First-principles data

| formula | system | functional | remark | net spin on all the As atoms [electrons] | net spin on all the Ga atoms [electrons] | net spin on all the Pd atoms [electrons] |
|---|---|---|---|---|---|---|
| GaAs | Pd_Ga, q = 0, S = 3/2, approximately T_d symmetry | DFT-HSE06 | the ground state is unsure | 1.72 | 0.40 | 0.88 |